Computed values

Calculations on the step MoO2Br2* + B* → MoO2Br* + BBr* on Mo(110) with a preadsorbed B coverage of 23.2 nm⁻² (1.12 nm² cell) with rev-vdW-DF2 (remark: this method missed its lab check on clean surfaces' barriers; only an estimate, as no saddle converged; the top lies below the separated reactants or products) yield an ETS − EIS, with the reactants adsorbed separately as the initial state of -0.05 eV.
With rev-vdW-DF2, we obtain for the reaction Ru(CH3)Cp(CO)2* + H* → Ru(CH3)(CO)2* + CpH* on Ru(0001) (remark: this method missed its lab check; only an estimate, as no saddle converged) an ETS − EIS, with the reactants adsorbed separately as the initial state of 1.00 eV.
With RPBE//rev-vdW-DF2, we obtain for the step in which adsorbed Rh(CH3)F5 and adsorbed H react to give adsorbed RhF5 and adsorbed CH4 on Rh(111) (remark: the saddle is only one stage's, and another may be higher; a much lower path may exist; DFT didn't follow the whole path) an ETS − EIS, with the reactants adsorbed separately as the initial state of 1.53 eV.
Calculations on Ta(CH3)(ads) + H(ads) → Ta(ads) + CH4(ads) on Al-terminated Al3Ta(110) with optB88-vdW//rev-vdW-DF2 (remark: the same calculation in rev-vdW-DF2 missed its lab check; the saddle is only one stage's, and another may be higher; a lower minimum lies just before the saddle; DFT didn't follow the whole path) yield an ETS − EIS, with the reactants adsorbed separately as the initial state of 0.55 eV.
Calculations on cyclo[C(CHCH)CHCHCHCH]* + O* → cyclo[C(CHC)CHCHCHCH]* + OH* on Ir(111) with optB88-vdW//rev-vdW-DF2 (remark: the same calculation in rev-vdW-DF2 missed its lab check) yield an ETS − EIS, with the reactants adsorbed separately as the initial state of 1.44 eV.
Calculations on the reaction Cu(hfac)(cod)* + H* → Cu(cod)* + Hhfac* on Cu(111) (Hhfac: hexafluoroacetylacetone (enol), cod: 1,5-cyclooctadiene, hfac: hexafluoroacetylacetonate) with rev-vdW-DF2 (remark: this method missed its lab check; DFT didn't follow the whole path) yield an ETS − EIS, with the reactants adsorbed separately as the initial state of 0.64 eV.
Calculations on *Al(CH3)2Cl + *TiF4 → *Al(CH3)2ClF + *TiF3 on Al-terminated Al3Ti(110) with r²SCAN+rVV10//rev-vdW-DF2 (remark: the same calculation in rev-vdW-DF2 missed its lab check; an adsorbate has partly split; only an estimate, as no saddle converged) yield an ETS − EIS, with the reactants adsorbed separately as the initial state of 1.02 eV.
With optB88-vdW//rev-vdW-DF2, we obtain for the hexagonal MoSi2(10-11) surface reaction H2O(ad) + I(ad) → HI(ad) + OH(ad) (Si termination) (remark: the same calculation in rev-vdW-DF2 missed its lab check; the surface itself rearranges) an ETS − EIS, with the reactants adsorbed separately as the initial state of 0.68 eV.
Calculations on the surface reaction TiF4* + AlI2* → AlFI2* + TiF3* on the Al-terminated γ-TiAl(110) surface with rev-vdW-DF2 (remark: this method missed its lab check) yield an ETS − EIS, with the reactants adsorbed separately as the initial state of 0.61 eV.
Calculations on the Si2H6* + F* -> SiH3SiH2* + HF* step on the Si-terminated tetragonal WSi2(112) slab with r²SCAN+rVV10//rev-vdW-DF2 (remark: the same calculation in rev-vdW-DF2 missed its lab check) yield an ETS − EIS, with the reactants adsorbed separately as the initial state of 2.01 eV.
Calculations on Si2H6_ad + I_ad → SiH3SiH2_ad + HI_ad on HfSi(210) (Si-terminated, b < c < a) with RPBE//rev-vdW-DF2 yield an ETS − EIS, with the reactants adsorbed separately as the initial state of 1.47 eV.
With rev-vdW-DF2, we obtain for the reaction TaNCl2* + H* → TaNCl* + HCl* on N-terminated ε-TaN(10-11) (remark: this method missed its lab check; only an estimate, as no saddle converged; a reactant or product has no intact minimum) an ETS − EIS, with the reactants adsorbed separately as the initial state of 4.00 eV.
With r²SCAN+rVV10//rev-vdW-DF2, we obtain for the RhF6(a) + SiH3(a) → RhF5(a) + SiH3F(a) step at the silicon-terminated (011) plane of the MnP-type phase of RhSi (indexed with b < a < c) (remark: the same calculation in rev-vdW-DF2 missed its lab check; only an estimate, as no saddle converged) an ETS − EIS, with the reactants adsorbed separately as the initial state of 0.74 eV.
Calculations on the reaction WBr2* + H* → WBr* + HBr* on W(110) with optB88-vdW//rev-vdW-DF2 (remark: the same calculation in rev-vdW-DF2 missed its lab check; probably too high; only an estimate, as no saddle converged) yield an ETS − EIS, with the reactants adsorbed separately as the initial state of 3.00 eV.
With RPBE//rev-vdW-DF2, we obtain for the reaction of adsorbed SiF with adsorbed H to form adsorbed HF and adsorbed Si on Si-terminated PtSi(011) (indexed with b < a < c) an ETS − EIS, with the reactants adsorbed separately as the initial state of 1.98 eV.
Calculations on the reaction NH* + O* → OH* + N* on Ru/Si-terminated CsCl-type RuSi(110) with optB88-vdW//rev-vdW-DF2 (remark: the same calculation in rev-vdW-DF2 missed its lab check) yield an ETS − EIS, with the reactants adsorbed separately as the initial state of 1.20 eV.